| compound | case | method | remark | C_Q(¹⁷O) [MHz] |
|---|---|---|---|---|
| amorphous InGaZnO4 (a-InGaZnO4) | O atom (bonded to 3 In and 1 Zn; 3.56 Å from the defect) (the lower in coupling of 2 such) at interstitial H (charge -1; as H on metal; nearest metals In at 1.7 Å, Ga at 1.9 Å, Ga at 2.9 Å, In at 3.4 Å and In at 3.5 Å) | LAK on r²SCAN geometries | such values missed their lab check; a learned potential made the glass; usually not the lowest form at this charge | 2.02 |